Calculated properties

Hf<sub>8</sub>Si (I4/mmm, no. 139) by r2SCAN meta-GGA => formation enthalpy -0.09 eV/atom
LaNi<sub>2</sub>Al<sub>2</sub> (P4/nmm, no. 129) by r2SCAN meta-GGA => 5d orbital population per La atom (occupied states) 2.3, occupied La 5d band center relative to the Fermi level -2.46 eV, 4f orbital population per La atom (occupied states) 0.2, occupied La 4f band center relative to the Fermi level -1.71 eV, 3d orbital population per Ni atom (occupied states) 8.9, occupied Ni 3d band center relative to the Fermi level -1.93 eV
ZrCoSn (P-62m, no. 189) by r2SCAN meta-GGA => d ln M/d ln V 1.67, bulk modulus (K) 140 GPa
AgMgInSe3 (Cm) by r²SCAN+rVV10 => energy separation ΔE to the next valence band 0.46 eV
köttigite (Zn<sub>3</sub>(AsO<sub>4</sub>)<sub>2</sub>·8H<sub>2</sub>O) by r²SCAN+rVV10 => Pugh's ratio B/G 1.75, longitudinal wave velocity 5.13 km/s, transverse elastic wave velocity v<sub>t</sub> 2.92 km/s, average sound velocity 3.24 km/s, Debye temperature 479 K, minimum lattice contribution to the thermal conductivity 1.5 W m⁻¹ K⁻¹
Sr<sub>2</sub>CaAlSi<sub>2</sub> (Ibam, no. 72) by r2SCAN meta-GGA => d ln M/d ln V 0.90, bulk modulus (K) 34.8 GPa
Y4Al2O9 (P21/c) by r2SCAN meta-GGA => Pugh's ratio B/G 2.04, longitudinal wave velocity 7.24 km/s, transverse elastic wave velocity v<sub>t</sub> 3.94 km/s, average sound velocity 4.40 km/s, Debye temperature 549 K, minimum lattice contribution to the thermal conductivity 1.5 W m⁻¹ K⁻¹
La<sub>3</sub>MoO<sub>6</sub> (R-3, no. 148) by HSE06 hybrid DFT => maximum magnitude of the atomic-sphere moment μ(Mo) 1.83 Bohr magnetons
Zr<sub>3</sub>Ru<sub>2</sub>Pt (P4/mmm, no. 123) by r2SCAN meta-GGA (remark: metallic, and in good metals electrons carry most of the heat) => Pugh's ratio B/G 3.27, longitudinal wave velocity 5.00 km/s, transverse elastic wave velocity v<sub>t</sub> 2.33 km/s, average sound velocity 2.63 km/s, Debye temperature 300 K, minimum lattice contribution to the thermal conductivity 0.79 W m⁻¹ K⁻¹
PON3F2 (P-1) by r²SCAN+rVV10 => 2p orbital population per F atom (occupied states) 5.5, occupied F 2p band center relative to the valence band maximum -5.35 eV
Zr<sub>5</sub>FeZn<sub>4</sub> (P4/mmm, no. 123) by r2SCAN meta-GGA => nearest-neighbour bond length d(Zr–Fe) 2.79 Å, nearest-neighbour bond length d(Zr–Zn) 2.87 Å
Ti2V2Zn (I4/mmm) by r2SCAN meta-GGA => ε″ (interband, 3 eV) 19, ε″ (interband, 5 eV) 6.3
Sm<sub>2</sub>Ni<sub>3</sub>Si<sub>5</sub> (Ibam, no. 72) by r2SCAN meta-GGA => worst-axis resistivity scaling figure of merit ρ<sub>0</sub> × λ 39.4 ×10⁻¹⁶ Ω m²
LaNiRhSi2 (P4/nmm) by r2SCAN meta-GGA => compression modulus 139 GPa
Y6SbO12 (R-3) by r2SCAN meta-GGA => mean Bader atomic volume of yttrium 12.4 Å^3, mean Bader atomic volume of antimony 9.2 Å^3, mean Bader atomic volume of oxygen 14.5 Å^3
Mn<sub>3</sub>TiO<sub>8</sub> (P6<sub>3</sub>mc, no. 186) by r²SCAN+U => bandgap pressure coefficient α<sub>P</sub> 22.4 meV/GPa, calculated band gap volume deformation potential -3.29 eV, calculated logarithmic volume derivative of the minimum direct bandgap -3.95 eV, d ln M/d ln V 0.49, bulk modulus (K) 147 GPa